We ran DFT-HSE06 on RbNa2Bi (Pmmn) (remark: doubtful: it includes the strain energy of another functional's geometry) and found that its ΔE relative to Fm$\bar{3}$m is -9.14 meV per atom.
We ran HSE12 on PtPdSi$_{2}$ (P4/mmm) (remark: doubtful: it includes the strain energy of another functional's geometry) and found that its ΔE relative to Fm$\bar{3}$m is 32.72 meV per atom.
We ran DFT-PBEsol on K$_{2}$SnI$_{6}$ (P2$_{1}$/c) and found that its ΔE relative to Fm$\bar{3}$m is -32.04 meV per atom.
When cesium hexachlorostannate(IV) (I4/mmm) (initial symmetry P21/c) is calculated with PBEsol+D3(BJ) (remark: doubtful: it includes the strain energy of another functional's geometry), the ΔE relative to Fm$\bar{3}$m is 0.01 meV per atom.
When Pb2SnTiO6 (R3m) is calculated with SCAN (remark: doubtful: it includes the strain energy of another functional's geometry), the ΔE relative to Fm$\bar{3}$m is -13.96 meV per atom.